DFT results

intermediate 2 for F⁻-mediated cleavage of the Si–N bond of Si(OH)3–NHSiH3, a cluster model of silicon nitride, in water, 2 further explicit waters, etchant at 1 mol/L, associative path; at this point: adduct by ωB97M-V/SMD//B3LYP-D4 => bond order (Wiberg) of the Si–N linkage to the departing fragment 0.40, IAO atomic charge at the Si centre 1.89 e, IAO charge on the leaving N -0.97 e, Wiberg bond order (WBO) of the new silicon–fluorine bond 0.51